First-principles data

Task: estimate the DFT-r2SCAN result for a dilute V solute in cubic Cu₇Ag in Fm3̄m (remark: it replaces Ag).
Answer: solution energy at the solubility limit 0.17 eV, volume change -2.3 Å³ per solute atom and impurity moment μ_imp 2.0 Bohr magnetons

Q: What does DFT-r2SCAN give for a dilute Si solute in orthorhombic dimolybdenum carbide (remark: it replaces Mo)?
A: The solution energy at the solubility limit is 2.95 eV and the volume change is -3.1 Å³ per solute atom.

Q: What does DFT-r2SCAN give for a dilute Ga solute in Nb4Ni2N in Fd-3m (remark: it replaces Ni)?
A: The solution energy at the solubility limit is -0.23 eV and the volume change is 2.7 Å³ per solute atom.

Task: estimate the DFT-r2SCAN result for a dilute P solute in orthorhombic LuPt₂Si in Pnma (remark: it replaces Si).
Answer: solution energy at the solubility limit 0.48 eV and volume change -0.5 Å³ per solute atom

Q: What does DFT-r2SCAN give for a dilute W solute in L12-ordered Mn₃Ir (remark: it replaces Mn)?
A: The solution energy at the solubility limit is 0.87 eV and the volume change is 1.6 Å³ per solute atom.

Q: What does DFT-r2SCAN give for a dilute Sb solute in η-manganese(II) nitride (remark: it replaces Mn)?
A: The solution energy at the solubility limit is 2.95 eV and the volume change is 8.9 Å³ per solute atom.

Q: What does DFT-r2SCAN give for a dilute Mn solute in La3Ni3Zn in Cmcm (remark: it replaces Zn)?
A: The solution energy at the solubility limit is 0.32 eV, the volume change is 2.4 Å³ per solute atom and the impurity moment μ_imp is 3.8 Bohr magnetons.

Task: estimate the DFT-r2SCAN result for a dilute W solute in theta-TaN in P-6m2 (remark: it replaces Ta).
Answer: solution energy at the solubility limit 0.27 eV and volume change -1.6 Å³ per solute atom

Q: What does DFT-r2SCAN give for a dilute Cu solute in cubic MnAl₁₂ in Im3̄ (remark: it replaces Al)?
A: The solution energy at the solubility limit is 0.80 eV and the volume change is -4.7 Å³ per solute atom.

Task: estimate the DFT-r2SCAN result for a dilute Al solute in tetragonal BaIn₄ in I4/mmm (remark: it replaces In).
Answer: solution energy at the solubility limit 0.02 eV and volume change -9.7 Å³ per solute atom

Q: What does DFT-r2SCAN give for a dilute Rh solute in CrB-type tungsten monoboride (remark: it replaces W)?
A: The solution energy at the solubility limit is 0.76 eV and the volume change is -0.3 Å³ per solute atom.

Q: What does DFT-r2SCAN give for a dilute Zr solute in C40 TaSi2 in P6222 (remark: it replaces Ta)?
A: The solution energy at the solubility limit is 0.52 eV, the volume change is 5.5 Å³ per solute atom and the binding energy Eb of the most strongly bound adjacent solute–vacancy pair is 0.01 eV.

Task: estimate the DFT-r2SCAN result for a dilute Ga solute in rock-salt niobium carbide (remark: it replaces Nb).
Answer: solution energy at the solubility limit 2.54 eV and volume change -1.1 Å³ per solute atom

Task: estimate the DFT-r2SCAN result for a dilute Rh solute in GaTi3N2 in P63/mmc (remark: it replaces Ga).
Answer: solution energy at the solubility limit 0.81 eV and volume change -0.1 Å³ per solute atom

Q: What does DFT-r2SCAN give for a dilute As solute in orthorhombic Ti₂GeSi₃ in C222₁ (remark: it replaces Ge)?
A: The solution energy at the solubility limit is 0.23 eV and the volume change is -0.4 Å³ per solute atom.

Q: What does DFT-r2SCAN give for a dilute V solute in L10 MnIr in P4/mmm (remark: it replaces Mn)?
A: The solution energy at the solubility limit is 0.07 eV, the volume change is 0.8 Å³ per solute atom and the impurity moment μ_imp is 1.0 Bohr magnetons.

Q: What does DFT-r2SCAN give for a dilute Sn solute in tetragonal Fe₂MnAl in I4mm (remark: it replaces Al)?
A: The solution energy at the solubility limit is 0.60 eV and the volume change is 8.9 Å³ per solute atom.

Task: estimate the DFT-r2SCAN result for a dilute As solute in hexagonal Mn3Sn in P63/mmc (remark: it replaces Sn).
Answer: solution energy at the solubility limit 0.88 eV and volume change -6.2 Å³ per solute atom

Task: estimate the DFT-r2SCAN result for a dilute Ni solute in hexagonal niobium disilicide (remark: it replaces Si).
Answer: solution energy at the solubility limit 1.80 eV and volume change 0.1 Å³ per solute atom

Task: estimate the DFT-r2SCAN result for a dilute Rh solute in tetragonal tungsten disilicide in I4/mmm (remark: it replaces W).
Answer: solution energy at the solubility limit 1.71 eV and volume change -0.3 Å³ per solute atom

Task: estimate the DFT-r2SCAN result for a dilute Ti solute in vanadium aluminum carbide MAX phase in P6₃/mmc (remark: it replaces V).
Answer: solution energy at the solubility limit 0.03 eV and volume change 2.2 Å³ per solute atom

Q: What does DFT-r2SCAN give for a dilute Ag solute in cubic NaLuPd₆O₈ in Pm3̄ (remark: it replaces Lu)?
A: The solution energy at the solubility limit is 0.36 eV and the volume change is -4.7 Å³ per solute atom.

Q: What does DFT-r2SCAN give for a dilute B solute on N's site in AlTiN2 in P4/mmm?
A: The solution energy at the solubility limit is 1.04 eV and the volume change is 3.9 Å³ per solute atom.

Task: estimate the DFT-r2SCAN result for a dilute Ti_Mn center in AlB2-type manganese diboride.
Answer: solution energy at the solubility limit 0.74 eV and volume change 2.1 Å³ per solute atom